Computed values

r²SCAN run on MoRu₃ (P6₃/mmc, No. 194) finished: root-mean-square Fermi velocity = 4.14 10⁵ m/s, plasma frequency along a = 4.99 eV, plasma frequency along b = 4.99 eV, plasma frequency along c = 6.81 eV
r²SCAN run on Pt₅InP (P4/mmm, No. 123) finished: width of the hyperbolic range of photon energy = 0.00 eV, chroma C* = 0.0, lightness L* = 81, redness a* = 0.00, yellowness b* = 0.0, least plasma energy over polarisations = 3.24 eV
r2SCAN+rVV10 run on anti-PbCl2-type Cs₂Se finished: volume = 42.8 Å³/atom
r²SCAN run on Y₆N₅ (C2/m, No. 12) finished: computed band gap = 0.00 eV
HSE06 run on Y2CSe (R-3m) finished: magnetic moment = 0.00 μB/atom
Boltzmann equation in r2SCAN run on KErTe2 (R-3m) finished: share of the lattice thermal conductivity that is tunnelling between modes at 300 K by the Boltzmann equation in r2SCAN = 3.31 %, ratio of the best direction's lattice thermal conductivity to the worst's at 300 K by the Boltzmann equation in r2SCAN = 2.04, lattice thermal conductivity in its worst direction at 300 K by the Boltzmann equation in r2SCAN = 1.61 W/(m K), mean width of the phonons, as a share of their frequency, at 300 K by the Boltzmann equation in r2SCAN = 1.49 %, mean lattice thermal conductivity in r2SCAN at 300 K = 2.73 W/(m K)
HSE06 run on Ga2SnTe (I-42d) finished: lattice thermal conductivity along a at 300 K by the Boltzmann equation in HSE06 = 8.72 W/(m K), lattice thermal conductivity along b at 300 K by the Boltzmann equation in HSE06 = 8.72 W/(m K), lattice thermal conductivity along c at 300 K by the Boltzmann equation in HSE06 = 7.67 W/(m K), free path beyond which half of the heat is carried at 300 K by the Boltzmann equation in HSE06 = 189.2 nm, mean lattice thermal conductivity with one isotope of each element at 300 K by the Boltzmann equation in HSE06 = 8.50 W/(m K), share of the heat-carrying phonons' scattering that is by four-phonon collisions at 300 K by the Boltzmann equation in HSE06 = 11.8 %
PBEsol run on YFeCo₃B (P6/mmm, No. 191) finished: largest spin polarisation along any direction of a current that phonons alone scatter = 0.00 %, size of the mean spin polarisation of a current that phonons alone scatter = 0.00 %, phonon-limited resistivity at 300 K along the best direction = 126.98 μΩ cm
PBEsol run on Bi₄As₃S (Pm, No. 6) finished: density = 8.66 g/cm³, energy above competing phases = 45 meV/atom, states at Fermi level = 0.44 per eV per atom
Boltzmann equation in the hybrid HSE06 run on Mn₂GeO₆ (P3̄1m, No. 162) (remark: without scattering by spins) finished: ratio of the best direction's lattice thermal conductivity to the worst's at 300 K by the Boltzmann equation in HSE06 = 1.07, lattice thermal conductivity in its worst direction at 300 K by the Boltzmann equation in HSE06 = 27.36 W/(m K), mean lattice thermal conductivity in HSE06 at 300 K = 27.96 W/(m K)
r2SCAN+U run on Ba₄Cu₂Sc₂O₉ (Fmmm, No. 69) finished: free path beyond which half of the heat is carried at 300 K by the Boltzmann equation in r2SCAN+U = 16.8 nm, share of the heat-carrying phonons' scattering that is by four-phonon collisions at 300 K by the Boltzmann equation in r2SCAN+U = 9.8 %, share of the lattice thermal conductivity in r2SCAN+U at 300 K that is left in grains of 50 nm = 71.8 %
r2SCAN+rVV10 run on AsS₂ (C2/m, No. 12) finished: magnetic moment = 0.00 μB/atom